First-principles data

At the binary-encounter-Bethe (BEB) theory on Hartree-Fock orbitals with an ωB97M-V threshold level, gaseous Pd(PF3) (name: (trifluorophosphine)palladium) (remark: not checked against measurements; Hartree-Fock's electronic state may differ from DFT's) shows a total electron-impact ionization cross section at 10 eV of 0.144 Å², a total electron-impact ionization cross section at 12 eV of 0.594 Å², a total electron-impact ionization cross section at 15 eV of 1.61 Å², a total electron-impact ionization cross section at 20 eV of 3.26 Å², a total electron-impact ionization cross section at 30 eV of 6.37 Å² and a total electron-impact ionization cross section at 50 eV of 9.46 Å². According to binary-encounter-Bethe (BEB) theory on Hartree-Fock orbitals with an ωB97M-V threshold, gaseous TeH(OSiMe3) (name: hydrido(trimethylsiloxo)tellurium) (remark: not checked against measurements) has a total electron-impact ionization cross section at 10 eV of 0.499 Å², a total electron-impact ionization cross section at 12 eV of 1.18 Å², a total electron-impact ionization cross section at 15 eV of 2.89 Å², a total electron-impact ionization cross section at 20 eV of 7.10 Å², a total electron-impact ionization cross section at 30 eV of 12.9 Å² and a total electron-impact ionization cross section at 50 eV of 17.3 Å². At the binary-encounter-Bethe (BEB) theory on Hartree-Fock orbitals with an ωB97M-V threshold level, gaseous SeI3 (name: selenium triiodide) (remark: not checked against measurements) shows a total electron-impact ionization cross section at 10 eV of 0.324 Å², a total electron-impact ionization cross section at 12 eV of 2.24 Å², a total electron-impact ionization cross section at 15 eV of 5.92 Å², a total electron-impact ionization cross section at 20 eV of 11.0 Å², a total electron-impact ionization cross section at 30 eV of 16.5 Å² and a total electron-impact ionization cross section at 50 eV of 19.4 Å². According to binary-encounter-Bethe (BEB) theory on Hartree-Fock orbitals with an ωB97M-V threshold, gaseous Nb(NtBu)F2 (name: (tert-butylimido)difluoroniobium) (remark: not checked against measurements; Hartree-Fock's electronic state may differ from DFT's) has a total electron-impact ionization cross section at 10 eV of 0.198 Å², a total electron-impact ionization cross section at 12 eV of 0.593 Å², a total electron-impact ionization cross section at 15 eV of 1.68 Å², a total electron-impact ionization cross section at 20 eV of 5.05 Å², a total electron-impact ionization cross section at 30 eV of 10.7 Å² and a total electron-impact ionization cross section at 50 eV of 15.9 Å². At the binary-encounter-Bethe (BEB) theory on Hartree-Fock orbitals with an ωB97M-V threshold level, gaseous PH2(SH) (name: (sulfanyl)phosphine) (remark: not checked against measurements) shows a total electron-impact ionization cross section at 10 eV of 0.0430 Å², a total electron-impact ionization cross section at 12 eV of 0.802 Å², a total electron-impact ionization cross section at 15 eV of 1.95 Å², a total electron-impact ionization cross section at 20 eV of 4.14 Å², a total electron-impact ionization cross section at 30 eV of 6.76 Å² and a total electron-impact ionization cross section at 50 eV of 8.47 Å². At the binary-encounter-Bethe (BEB) theory on Hartree-Fock orbitals with an ωB97M-V threshold level, gaseous SnCl2(NHMe2) (name: dichloro(dimethylamine)tin) (remark: not checked against measurements) shows a total electron-impact ionization cross section at 10 eV of 0.255 Å², a total electron-impact ionization cross section at 12 eV of 0.892 Å², a total electron-impact ionization cross section at 15 eV of 3.12 Å², a total electron-impact ionization cross section at 20 eV of 7.20 Å², a total electron-impact ionization cross section at 30 eV of 12.9 Å² and a total electron-impact ionization cross section at 50 eV of 17.2 Å². At the binary-encounter-Bethe (BEB) theory on Hartree-Fock orbitals with an ωB97M-V threshold level, gaseous PHBr (name: bromohydridophosphorus) (remark: not checked against measurements) shows a total electron-impact ionization cross section at 10 eV of 0.124 Å², a total electron-impact ionization cross section at 12 eV of 0.561 Å², a total electron-impact ionization cross section at 15 eV of 1.85 Å², a total electron-impact ionization cross section at 20 eV of 3.94 Å², a total electron-impact ionization cross section at 30 eV of 6.40 Å² and a total electron-impact ionization cross section at 50 eV of 7.97 Å². At the binary-encounter-Bethe (BEB) theory on Hartree-Fock orbitals with an ωB97M-V threshold level, gaseous SiCl(NCO) (name: chloro(isocyanato)silicon) (remark: not checked against measurements) shows a total electron-impact ionization cross section at 10 eV of 0.0254 Å², a total electron-impact ionization cross section at 12 eV of 0.376 Å², a total electron-impact ionization cross section at 15 eV of 1.32 Å², a total electron-impact ionization cross section at 20 eV of 3.36 Å², a total electron-impact ionization cross section at 30 eV of 6.50 Å² and a total electron-impact ionization cross section at 50 eV of 9.18 Å². At the binary-encounter-Bethe (BEB) theory on Hartree-Fock orbitals with an ωB97M-V threshold level, gaseous ZnI2 (name: zinc diiodide) (remark: not checked against measurements) shows a total electron-impact ionization cross section at 10 eV of 0.0989 Å², a total electron-impact ionization cross section at 12 eV of 1.47 Å², a total electron-impact ionization cross section at 15 eV of 4.15 Å², a total electron-impact ionization cross section at 20 eV of 7.50 Å², a total electron-impact ionization cross section at 30 eV of 11.0 Å² and a total electron-impact ionization cross section at 50 eV of 12.9 Å². According to binary-encounter-Bethe (BEB) theory on Hartree-Fock orbitals with an ωB97M-V threshold, gaseous CH2F (name: fluoromethyl radical) (remark: not checked against measurements) has a total electron-impact ionization cross section at 10 eV of 0.0339 Å², a total electron-impact ionization cross section at 12 eV of 0.158 Å², a total electron-impact ionization cross section at 15 eV of 0.325 Å², a total electron-impact ionization cross section at 20 eV of 0.761 Å², a total electron-impact ionization cross section at 30 eV of 1.84 Å² and a total electron-impact ionization cross section at 50 eV of 2.96 Å². According to binary-encounter-Bethe (BEB) theory on Hartree-Fock orbitals with an ωB97M-V threshold, gaseous SiMe(SH) (name: methyl(sulfanyl)silicon) (remark: not checked against measurements) has a total electron-impact ionization cross section at 10 eV of 0.379 Å², a total electron-impact ionization cross section at 12 eV of 1.12 Å², a total electron-impact ionization cross section at 15 eV of 2.57 Å², a total electron-impact ionization cross section at 20 eV of 5.17 Å², a total electron-impact ionization cross section at 30 eV of 8.38 Å² and a total electron-impact ionization cross section at 50 eV of 10.5 Å². According to binary-encounter-Bethe (BEB) theory on Hartree-Fock orbitals with an ωB97M-V threshold, gaseous SiF2(NEtMe) (name: (ethylmethylamido)difluorosilicon) (remark: not checked against measurements) has a total electron-impact ionization cross section at 10 eV of 0.196 Å², a total electron-impact ionization cross section at 12 eV of 0.514 Å², a total electron-impact ionization cross section at 15 eV of 1.25 Å², a total electron-impact ionization cross section at 20 eV of 3.60 Å², a total electron-impact ionization cross section at 30 eV of 8.09 Å² and a total electron-impact ionization cross section at 50 eV of 12.4 Å². According to binary-encounter-Bethe (BEB) theory on Hartree-Fock orbitals with an ωB97M-V threshold, gaseous GeCl(NH2)2 (name: diamidochlorogermanium) (remark: not checked against measurements) has a total electron-impact ionization cross section at 10 eV of 0.194 Å², a total electron-impact ionization cross section at 12 eV of 0.513 Å², a total electron-impact ionization cross section at 15 eV of 1.80 Å², a total electron-impact ionization cross section at 20 eV of 4.28 Å², a total electron-impact ionization cross section at 30 eV of 7.83 Å² and a total electron-impact ionization cross section at 50 eV of 10.7 Å². At the binary-encounter-Bethe (BEB) theory on Hartree-Fock orbitals with an ωB97M-V threshold level, gaseous InMe2(OSiH3) (name: dimethyl(siloxo)indium) (remark: not checked against measurements) shows a total electron-impact ionization cross section at 10 eV of 0.0383 Å², a total electron-impact ionization cross section at 12 eV of 0.435 Å², a total electron-impact ionization cross section at 15 eV of 1.73 Å², a total electron-impact ionization cross section at 20 eV of 5.18 Å², a total electron-impact ionization cross section at 30 eV of 9.97 Å² and a total electron-impact ionization cross section at 50 eV of 14.1 Å². According to binary-encounter-Bethe (BEB) theory on Hartree-Fock orbitals with an ωB97M-V threshold, gaseous YOBr (name: bromooxoyttrium) (remark: not checked against measurements; Hartree-Fock's electronic state may differ from DFT's) has a total electron-impact ionization cross section at 10 eV of 0.109 Å², a total electron-impact ionization cross section at 12 eV of 0.950 Å², a total electron-impact ionization cross section at 15 eV of 2.88 Å², a total electron-impact ionization cross section at 20 eV of 5.35 Å², a total electron-impact ionization cross section at 30 eV of 8.10 Å² and a total electron-impact ionization cross section at 50 eV of 10.2 Å². According to binary-encounter-Bethe (BEB) theory on Hartree-Fock orbitals with an ωB97M-V threshold, gaseous SnMeBr (name: bromo(methyl)tin) (remark: not checked against measurements) has a total electron-impact ionization cross section at 10 eV of 0.344 Å², a total electron-impact ionization cross section at 12 eV of 1.21 Å², a total electron-impact ionization cross section at 15 eV of 3.04 Å², a total electron-impact ionization cross section at 20 eV of 6.00 Å², a total electron-impact ionization cross section at 30 eV of 9.39 Å² and a total electron-impact ionization cross section at 50 eV of 11.5 Å².